DFT results

1. palladium boride Pd$_{3}$B (Pnma), point defect $\mathrm{Ag_{Pd}}$ (13-fold site), substituted fraction x = 1/24: r²SCAN substitution energy 0.72 eV
2. intermetallic Sc$_{4}$PtPd$_{2}$Zn (R$\bar{3}$m), point defect $\mathrm{Lu_{Sc}}$ (14-fold site), substituted fraction x = 1/16: GAM (remark: doubtful: it includes the strain energy of another functional's geometry) substitution energy 0.08 eV
3. cubic CdO$_{2}$, point defect $\mathrm{N_{O}}$, substituted fraction x = 1/16: SevenNet-0 (machine-learned potential) substitution energy 1.71 eV
4. titanium tin selenide TiSnSe$_{4}$ (P$\bar{3}$m1), point defect $\mathrm{Sb_{Ti}}$, substituted fraction x = 1/6: r2SCAN+D3(BJ)+SOC substitution energy 3.20 eV